DFT results

With rev-vdW-DF2, we obtain for the elementary step CCHCHCHC* → CCHCHCC* + H* at the Al/Ni-terminated (110) surface of NiAl (remark: a much lower path may exist) a C-H distance in the transition state (breaking bond) of 1.57 Å, a magnitude of the transition state's imaginary frequency (rigid slab) of 901 cm-1, a net Bader charge on the adsorbate in the transition state of -2.69 e and a zero-point correction to the forward barrier of -0.19 eV. Calculations on CH3CHO(ads) → CH2CHO(ads) + H(ads) on the Mo(110) surface with rev-vdW-DF2 yield a C-H distance in the transition state (breaking bond) of 1.56 Å, a magnitude of the transition state's imaginary frequency (rigid slab) of 986 cm-1, a net Bader charge on the adsorbate in the transition state of -1.10 e and a zero-point correction to the forward barrier of -0.14 eV. Calculations on the reaction CH2CHCHCH2* + O* → CH2CHCCH2* + OH* on Rh(111) with rev-vdW-DF2 yield a C-H distance in the transition state (breaking bond) of 1.46 Å, a H-O distance in the transition state (forming bond) of 1.27 Å, a magnitude of the transition state's imaginary frequency (rigid slab) of 1642 cm-1, a net Bader charge on the adsorbate in the transition state of -0.84 e and a zero-point correction to the forward barrier of -0.20 eV. Calculations on the reaction NiCp2* → Ni(cyclo[CCHCHCHCH])(Cp)* + H* on Ni/Si-terminated NiSi(111) precovered with 2.6 Si per nm² (lateral cell area: 1.54 nm²) with rev-vdW-DF2 yield a C-H distance in the transition state (breaking bond) of 1.59 Å, a magnitude of the transition state's imaginary frequency (rigid slab) of 921 cm-1, a net Bader charge on the adsorbate in the transition state of -0.67 e and a zero-point correction to the forward barrier of -0.21 eV. With rev-vdW-DF2, we obtain for H loss from cyclo[C(CHCH2)CHCHCHCH]* to the surface, giving cyclo[C(CHCH)CHCHCHCH]* + H*, on Ir(211) a C-H distance in the transition state (breaking bond) of 1.50 Å, a magnitude of the transition state's imaginary frequency (rigid slab) of 875 cm-1, a net Bader charge on the adsorbate in the transition state of -0.30 e and a zero-point correction to the forward barrier of -0.15 eV. Calculations on CH3OH(ads) → CH2OH(ads) + H(ads) on the Ru(10-11) surface with rev-vdW-DF2 yield a C-H distance in the transition state (breaking bond) of 1.47 Å, a magnitude of the transition state's imaginary frequency (rigid slab) of 928 cm-1, a net Bader charge on the adsorbate in the transition state of -0.11 e and a zero-point correction to the forward barrier of -0.16 eV. With rev-vdW-DF2, we obtain for CH3C(CH2)N_ads → CH2C(CH2)N_ads + H_ads on aluminum-terminated theta-phase CuAl2(001) (remark: the surface itself rearranges) a C-H distance in the transition state (breaking bond) of 1.76 Å, a magnitude of the transition state's imaginary frequency (rigid slab) of 529 cm-1, a net Bader charge on the adsorbate in the transition state of -2.50 e and a zero-point correction to the forward barrier of -0.18 eV. With rev-vdW-DF2, we obtain for splitting of chemisorbed HCO into adsorbed CO and a hydrogen adatom on Si-terminated CoSi2(111) a C-H distance in the transition state (breaking bond) of 1.25 Å, a magnitude of the transition state's imaginary frequency (rigid slab) of 467 cm-1, a net Bader charge on the adsorbate in the transition state of -0.49 e and a zero-point correction to the forward barrier of -0.13 eV. Calculations on Rh(CH2CHCH2)(CO)2_ad → Rh(CH2CCH2)(CO)2_ad + H_ad on RhSi(011) (MnP-type, Si-terminated, axes b < a < c) with rev-vdW-DF2 (remark: the barrier may be too low, as DFT didn't follow the whole path) yield a C-H distance in the transition state (breaking bond) of 1.72 Å, a magnitude of the transition state's imaginary frequency (rigid slab) of 790 cm-1, a net Bader charge on the adsorbate in the transition state of -1.19 e and a zero-point correction to the forward barrier of -0.18 eV. With rev-vdW-DF2, we obtain for the reaction cyclo[CH2CH2CH2CH2CH]* → cyclo[CH2CH2CH2CHCH]* + H* on Si-terminated ZrSi2(021) (axes c < a < b) a C-H distance in the transition state (breaking bond) of 1.83 Å, a magnitude of the transition state's imaginary frequency (rigid slab) of 461 cm-1, a net Bader charge on the adsorbate in the transition state of -1.32 e and a zero-point correction to the forward barrier of -0.20 eV. Calculations on splitting of chemisorbed CH3CH2CH3 into adsorbed CH3CHCH3 and a hydrogen adatom on Si-terminated NiSi2(111) with rev-vdW-DF2 yield a C-H distance in the transition state (breaking bond) of 1.54 Å, a magnitude of the transition state's imaginary frequency (rigid slab) of 1213 cm-1, a net Bader charge on the adsorbate in the transition state of -0.34 e and a zero-point correction to the forward barrier of -0.16 eV. With rev-vdW-DF2, we obtain for the CH2CO* + O* → CHCO* + OH* step on the (111) surface of Pt a C-H distance in the transition state (breaking bond) of 1.38 Å, a H-O distance in the transition state (forming bond) of 1.23 Å, a magnitude of the transition state's imaginary frequency (rigid slab) of 1311 cm-1, a net Bader charge on the adsorbate in the transition state of -0.60 e and a zero-point correction to the forward barrier of -0.15 eV.